{"formula": "dibasic sodium phosphate", "sg": "P2_1/c, No. 14", "xc": "r²SCAN", "VB1–VB2 splitting [eV]": 0.00}
{"formula": "InNbTa4", "sg": "C2/m, No. 12", "xc": "r²SCAN", "first-neighbor distance r(Ta–Nb) [Å]": 2.85, "shortest Ta–Ta bond length [Å]": 2.85, "first-neighbor distance r(Ta–In) [Å]": 2.93}
{"formula": "CsPRaSe4", "sg": "P2_1/m, No. 11", "xc": "r2SCAN+rVV10", "theoretical E_g^dir (with SOC) [eV]": 1.79}
{"formula": "ordered Ni3Ga0.5Al0.5", "sg": "P4/mmm, No. 123", "xc": "r²SCAN", "Ni 3d partial density of states at the Fermi level per eV per Ni atom": 0.55, "Ga 4s partial density of states at the Fermi level per eV per Ga atom": 0.10, "Ga 4p partial density of states at the Fermi level per eV per Ga atom": 0.15, "Al 3p partial density of states at the Fermi level per eV per Al atom": 0.12}
{"formula": "Fe2Pt9Ti", "sg": "P4/mmm, No. 123", "xc": "r²SCAN", "ΔE_f [eV per atom]": -0.52}
{"formula": "garnet-type Ge3O12Sr3Y2", "xc": "r²SCAN", "mean Bader effective charge Q_B of Sr [e]": 1.63, "mean Bader effective charge Q_B of Y [e]": 2.26, "mean Bader effective charge Q_B of Ge [e]": 2.43, "mean Bader effective charge Q_B of O [e]": -1.39}
{"formula": "Pd3Sc2Zr", "sg": "P4/mmm, No. 123", "xc": "r²SCAN", "mean Sc Bader volume [Å^3]": 10.7, "mean Zr Bader volume [Å^3]": 15.4, "mean Pd Bader volume [Å^3]": 23.9}
{"formula": "GaMn2", "sg": "I4/mmm, No. 139", "xc": "r²SCAN", "mean Bader effective charge Q_B of Mn [e]": 0.23, "mean Bader effective charge Q_B of Ga [e]": -0.46}
{"formula": "AuNaTe3Th", "sg": "Cmcm, No. 63", "xc": "r2SCAN+rVV10", "ΔE_f [eV per atom]": -1.05}
{"formula": "YFe6Al6", "sg": "Immm", "xc": "r²SCAN", "Y 4d partial density of states at the Fermi level per eV per Y atom": 0.41, "Fe 3d partial density of states at the Fermi level per eV per Fe atom": 0.58, "Al 3p partial density of states at the Fermi level per eV per Al atom": 0.24}
{"formula": "alpha-Na3PO4", "sg": "P-421c", "xc": "r²SCAN", "hull distance [meV atom⁻¹]": 0.0, "cohesive energy (E_coh) [eV per atom]": 4.62, "density [g/cm^3]": 2.79, "lab value": "cohesive energy = 3550.7 kJ/mol, or 4.6 eV per atom (enthalpy of atomisation at 298.15 K)"}
{"formula": "KBa2USe5", "sg": "Immm", "xc": "r2SCAN+rVV10", "mean Bader effective charge Q_B of K [e]": 0.88, "mean Bader effective charge Q_B of Ba [e]": 1.46, "mean Bader effective charge Q_B of U [e]": 1.98, "mean Bader effective charge Q_B of Se [e]": -1.16}
{"formula": "Pd6SnBi", "sg": "P4/mmm", "xc": "r²SCAN", "unscreened Drude plasma energy [eV]": 3.57, "minimum unscreened ħω_p over polarizations [eV]": 3.46, "energy of the lowest-lying plasmon [eV]": 20.61, "plasmonic quality factor −ε_1/ε_2 at 633 nm": 0.24, "solar absorptance of an opaque sample [%]": 37, "VLT (10 nm film) [%]": 15}
{"formula": "K2O6SnTl2", "sg": "C2/m, No. 12", "xc": "r²SCAN", "m_h* (∥ b) [m_0]": 1.8, "hole effective mass at 7 degrees from the direction perpendicular to the bc plane [m_0]": 7.4, "hole mass 7° off the c-axis [m_0]": 31}
{"formula": "O5Pd2Y2", "sg": "P4_2/m, No. 84", "xc": "r²SCAN", "atomic volume [Å³/atom]": 12.4}
{"formula": "Ca2Au2GaAl3", "sg": "Cm", "xc": "r²SCAN", "remark": "metallic, and in good metals electrons carry most of the heat", "B/G": 1.60, "longitudinal sound velocity [km/s]": 4.60, "v_t [km/s]": 2.68, "average speed of sound [km/s]": 2.98, "characteristic Debye temperature Θ [K]": 327, "theoretical minimum κ_L [W m-1 K-1]": 0.76}
{"formula": "Ca3O2(SO4)", "sg": "Cmc21", "xc": "HSE06", "theoretical minimum direct band gap [eV]": 4.38, "theoretical E_g (with SOC) [eV]": 4.38}
{"formula": "Ca9Fe2N8", "sg": "C2/m, No. 12", "xc": "r²SCAN", "mean Ca Bader volume [Å^3]": 14.5, "mean Fe Bader volume [Å^3]": 14.6, "mean N Bader volume [Å^3]": 19.3}
{"formula": "TlVF4", "sg": "P21/m", "xc": "r2SCAN+U shifted to the HSE06 gap", "direct optical absorption onset E_onset at 1 μm⁻¹ [eV]": 3.56, "theoretical absorption onset relative to the band gap [eV]": 0.03, "direct optical absorption onset E_onset at 10 μm⁻¹ [eV]": 6.33, "direct contribution to the absorption coefficient at 589 nm [per μm]": 0.00, "photovoltaic efficiency limit of a 0.5 μm film from direct optical transitions [%]": 0.3}
{"formula": "Ba2MgIn2Sb4", "sg": "C2/m", "xc": "r2SCAN+rVV10", "theoretical VBM–CBM gap [eV]": 0.00}
{"formula": "C10H6O6", "sg": "C2/c, No. 15", "xc": "r2SCAN+rVV10", "mean Bader effective charge Q_B of C [e]": 0.53, "mean Bader effective charge Q_B of H [e]": 0.32, "mean Bader effective charge Q_B of O [e]": -1.20}
{"formula": "AgCu3F9", "sg": "P2_1/m, No. 11", "xc": "r²SCAN", "magnetic moment [Bohr magnetons per atom]": 0.12}
{"formula": "HPbS", "sg": "P2_1/c, No. 14", "xc": "r2SCAN+rVV10", "m_h* (∥ b) [m_0]": 0.20, "m_h* (∥ c) [m_0]": 0.23, "hole effective mass along a* [m_0]": 19}
{"formula": "C3H7Br2NO2Pb", "sg": "P2_1/c, No. 14", "xc": "r2SCAN shifted to the HSE06 gap with spin–orbit coupling", "theoretical absorption onset relative to the band gap [eV]": 0.00, "direct optical absorption onset E_onset at 10 μm⁻¹ [eV]": 3.07, "direct contribution to the absorption coefficient at 589 nm [per μm]": 0.00, "photovoltaic efficiency limit of a 0.5 μm film from direct optical transitions [%]": 9.2}
{"formula": "GdGeLiNi", "sg": "F-43m, No. 216", "xc": "r²SCAN", "magnetic moment [Bohr magnetons per atom]": 0.00}
{"formula": "Au3Cu3Ga2", "sg": "R32, No. 155", "xc": "r²SCAN", "spectral reflectance R(λ) at 450 nm [%]": 64, "spectral reflectance R(λ) at 550 nm [%]": 72, "spectral reflectance R(λ) at 633 nm [%]": 72, "spectral reflectance R(λ) at 650 nm [%]": 71}
{"formula": "Ni4TaZn5", "sg": "P4/mmm, No. 123", "xc": "r²SCAN", "Ta 5d partial density of states at the Fermi level per eV per Ta atom": 0.84, "Ni 3d partial density of states at the Fermi level per eV per Ni atom": 0.66, "Zn 3d partial density of states at the Fermi level per eV per Zn atom": 0.013}
{"formula": "Si2TaTiY2", "sg": "P-4m2, No. 115", "xc": "r²SCAN", "worst-axis resistivity scaling figure of merit ρ_0 × λ [×10⁻¹⁶ Ω m²]": 573}
{"formula": "Sc2MgPt4Ga", "sg": "R-3m", "xc": "r²SCAN", "EFG asymmetry parameter η at the Ga site": 0.00, "Ga NQCC (absolute value) [MHz]": 1.39, "highest NQR transition frequency for Ga [MHz]": 0.695}
{"formula": "AgBa3Pd2", "sg": "R-3c, No. 167", "xc": "r²SCAN", "colour parameter L*": 68, "colour parameter a*": 1, "b*": 6, "C*": 6}
{"formula": "ordered Rb2Se0.8S0.2", "sg": "I4/m, No. 87", "xc": "r2SCAN+rVV10", "16 component of the elastic stiffness tensor in Voigt notation [GPa]": 0.8}
{"formula": "CN3V6", "sg": "R3, No. 146", "xc": "r²SCAN", "rigidity modulus [GPa]": 144, "modulus of elasticity [GPa]": 371, "Poisson's ratio σ": 0.29, "density [g/cm^3]": 6.08, "bulk modulus under hydrostatic loading [GPa]": 294, "universal anisotropic index": 0.13}